Simulation summary

Formula & Symmetry & Case & Functional & Result & measured \\
\hline
MnZn3 & No. 123 & biaxially strained by -0.8% in the (001) plane & PBEsol & density of states within about 0.4 eV of the Fermi level 0.426 states/eV per atom; largest spin moment on one atom 2.520 μB; energy relative to the unstrained cell 1.052 meV/atom; mean in-plane stress, positive in tension -1.224 GPa & unstrained MnZn3 (α): ordered moment = 2.5 μB (for Mn, neutron diffraction) \\
TiVSi2 & No. 25 & - & r²SCAN & density of states within about 0.4 eV of the Fermi level 0.634 states/eV per atom & - \\